Calculated properties

rhombohedral GaBAsSb [R3m] by PBE+D3 -> electron band mass 0.30 m₀